{"formula": "C10H5Ag2N3O4", "sg": "Cc", "xc": "r2SCAN+rVV10", "ΔHf [eV/atom]": -0.28}
{"formula": "Fe3V2WP6O24", "sg": "#146", "xc": "DFT-HSE06", "theoretical band gap Eg [eV]": 1.61}